r2SCAN+D3(BJ) gives Sn2HfSe6 (space group C2/m) a cell volume per atom of 26.2 Å³ per atom.
LDA gives ordered Ba0.75Ca0.25 (space group P-6m2) a ΔHf of 0.03 eV per atom.